Simulation summary

| crystal | functional | remark | 0 K dissociation energy [eV] |
|---|---|---|---|
| CCl₂BrI⁻(g) → CClBrI(g) + Cl⁻(g) | ωB97M-V//ωB97X-D3(BJ) | not checked against measurements | 1.08 |